Computed values

Calculations on Pd at the Σ3 (111)[1-10] symmetric tilt grain boundary in bcc Mo (most stable site, one solute atom per 0.69 nm²) with DFT (r2SCAN) yield a distance between the palladium solute and its closest molybdenum neighbor of 2.80 Å, a Bader charge of the Pd solute of -0.80 e and an atomic volume of the Pd solute (Voronoi) of 18.3 Å³.